Simulation summary

r2SCAN+D4 predicts that SrAg2O2 (I41/amd, no. 141) has a lowest optical phonon at the zone centre (negative if imaginary) of 31.63 cm⁻¹, a mean electronic relative permittivity of 5.540 and a long-wavelength refractive index (mean over directions) of 2.354.

PET-OMat-S (machine-learned potential) predicts that Ca2SF2 (P-3m1, no. 164) (applied [0001]–[1-100] shear of +1.5%) has a lowest optical phonon at the zone centre (negative if imaginary) of 144.7 cm⁻¹.